First-principles data

| crystal | symmetry | system | functional | remark | result | observed |
|---|---|---|---|---|---|---|
| ordered CsPbCl₁.₅Br₁.₅ | P4̄m2, tetragonal | +1% biaxial strain in the (001) plane | PBEsol | - | hole effective mass (harmonic mean over directions) 0.198 m_0 | - |
| AgNaCl₂ | P3̄m1, trigonal | - | LDA | - | hole effective mass (harmonic mean over directions) 1.299 m_0 | - |
| Al4Se3S | P3m1 | +3% biaxial strain in the (0001) plane | revPBE+D3(BJ) | - | hole effective mass (harmonic mean over directions) 0.394 m_0; elastic strain energy 14.10 meV atom⁻¹; mean in-plane stress σ_∥ (positive = tensile) 3.280 GPa | - |
| FeScCl₆ | - | nanosheet, +2% biaxial strain in its plane | PW91 | doubtful | hole effective mass (harmonic mean over directions) 4.631 m_0 | - |
| ordered In₀.₁₂₅Ga₀.₈₇₅Se₀.₈₇₅S₀.₁₂₅ | P3m1, trigonal | +1.5% shear strain between [1-100] and [0001] | r2SCAN+D3(BJ) | - | hole effective mass (harmonic mean over directions) 0.352 m_0; elastic strain energy 0.157 meV atom⁻¹; shear stress τ 0.146 GPa | - |
| ordered Zr₀.₅Hf₀.₅O₂ | I4̄m2, tetragonal | +3% biaxial strain in the (001) plane, other dimensions held | PBEsol | doubtful | hole effective mass (harmonic mean over directions) 2.148 m_0 | - |
| Ge3Si3N8 | C2 | - | PBE | doubtful | hole effective mass (harmonic mean over directions) 1.386 m_0 | - |
| AlLaBaO₄ | I4mm, tetragonal | - | PBE | doubtful | hole effective mass (harmonic mean over directions) 1.367 m_0 | - |
| AlCdS₂Cl | P2/m, monoclinic | at 3 GPa | r2SCAN | - | hole effective mass (harmonic mean over directions) 0.884 m_0 | - |
| cubic BaTiO3 | Pm-3m | +2% uniaxial strain along [001] | revPBE | doubtful | hole effective mass (harmonic mean over directions) 1.142 m_0 | - |
| ordered Sn₀.₂₅Ge₀.₅Si₀.₂₅O₂ | Pmmm, orthorhombic | - | mBJ | - | hole effective mass (harmonic mean over directions) 1.752 m_0 | - |
| SnZnO2 | Cm | - | rev-vdW-DF2 | doubtful | hole effective mass (harmonic mean over directions) 1.714 m_0 | - |
| YGa5N6 | P-3m1 | - | r2SCAN | - | hole effective mass (harmonic mean over directions) 0.975 m_0 | - |
| SnTiPbBaO₆ | P4₂/mmc, tetragonal | -1.6% uniaxial strain along [001] | PBE | doubtful | hole effective mass (harmonic mean over directions) 1.685 m_0 | - |
| CdSn2ZnO4 | Imm2 | at 3 GPa | LDA | doubtful | hole effective mass (harmonic mean over directions) 0.405 m_0 | - |
| Ba2PbHf3O9 | P4/mmm | -0.75% biaxial strain in the (110) plane | PBE | doubtful | hole effective mass (harmonic mean over directions) 1.441 m_0 | - |
| K₂SeBr₆ | Fm3̄m, cubic | +2% uniaxial strain along [111], other dimensions held | PBE | doubtful | hole effective mass (harmonic mean over directions) 1.197 m_0 | - |
| PtK₂C₂ | P3̄m1, trigonal | - | PBE | doubtful | hole effective mass (harmonic mean over directions) 0.505 m_0 | - |
| 6H-ZnS | - | -4.5% biaxial strain in the (0001) plane, other dimensions held | PBE+D3(BJ)+U | - | hole effective mass (harmonic mean over directions) 0.478 m_0 | unstrained ZnS (wurtzite, P63mc): hole mass 0.6 m_e |
| CdRbBr₃ | P6₃mc, hexagonal | - | LDA | doubtful | hole effective mass (harmonic mean over directions) 0.768 m_0 | - |
| GdLuO₃ | P3m1, trigonal | - | PBEsol | - | hole effective mass (harmonic mean over directions) 0.899 m_0; highest spin moment of any atom 6.772 μ_B | - |
| ordered Sb₂S₁.₅Se₁.₅ | Pmc2₁, orthorhombic | - | PBEsol+D3 | - | hole effective mass (harmonic mean over directions) 0.586 m_0 | - |
| TaPb₂ScO₆ | Pmm2, orthorhombic | - | r2SCAN | doubtful | hole effective mass (harmonic mean over directions) 0.569 m_0 | - |
| Ge₂O₃ | P2₁/c, monoclinic | - | LAK | - | hole effective mass (harmonic mean over directions) 1.746 m_0 | - |